DFT results

Q: What does HSE06 give for Os on Ga's site in wurtzite GaN in P63mc (charge 0, spin 1/2, about Cs symmetry, nucleus: Os with 4 N at 1.98 to 2.07 Å, part of the defect and with the most spin) (remark: transition-metal guests' couplings missed their lab check; much of the isotropic part may be the PAW potential's error; the PAW potential made test molecules' isotropic parts too large; the orbital term is left out, and may be large; the isotropic part lacks core polarization; in a test radical the isotropic part was over 25% off the all-electron value)?
A: The isotropic ¹⁸⁹Os hyperfine coupling a is 11.4 MHz.